Computed values

HISS run on H interstitial defect in amorphous In2O3, electron chemical potential at the CBM, ½H2 as the reservoir (remark: a learned potential made the glass; not checked against measurements; some of its traps are shallow in r2SCAN, and may ionise in a larger cell) finished: root-mean-square deviation of the formation energy from its site average, charge -1 = 0.53 eV
ωB97M(2)//PBE0-D3(BJ) run on gas-phase reaction TiCpH3 → TiCpH2 + H (remark: not checked against measurements) finished: bond dissociation enthalpy, ΔH_298 = 237.3 kJ mol⁻¹
PBE0-D3(BJ) run on gas-phase reaction Mo(OEt)6 + NH3 → Mo(NH2)(OEt)5 + EtOH (remark: not checked against measurements) finished: 298 K reaction enthalpy = 44.7 kJ mol⁻¹, molar reaction entropy Δ_rS_m at 298 K and 1 bar = 38 J/(mol K)
LAK on r2SCAN geometries run on SiGe (F-43m) with Bi replacing 3.12% of the Si atoms (7.3×10²⁰ cm⁻³), ordered alloy, periodic dopants in charge state q = 0, undoped lattice parameters from r2SCAN, w/o SOC (remark: not checked against measurements) finished: free electrons per dopant = 1